First-principles data

| Crystal | System | Theory | Remark | Result |
|---|---|---|---|---|
| c-Ge (Fd-3m) at a substitutional V doping level of 3.4×10²⁰ cm⁻³ (atomic fraction 0.781%) | periodically doped with neutral impurities, r2SCAN cell parameters from before doping, excluding SOC, CB edge read at the L point | r2SCAN | not checked against measurements | dopant scattering potential for holes (rms matrix element times cell volume, between states 0.48 Å⁻¹ apart and 0.28 eV from the band edge) 56 eV Å³ |
| GaSb (F-43m) with Ca replacing 3.12% of the Ga atoms (5.5×10²⁰ cm⁻³) | q = 0 dopants in a periodic supercell, undoped-host r2SCAN+rVV10 lattice parameters, 3m site symmetry, scalar-relativistic | LAK on r2SCAN geometries | not checked against measurements; another form is close in energy, and other methods may prefer it | dopant scattering potential for holes (rms matrix element times cell volume, between states 0.52 Å⁻¹ apart and 0.30 eV from the band edge) 94 eV Å³ |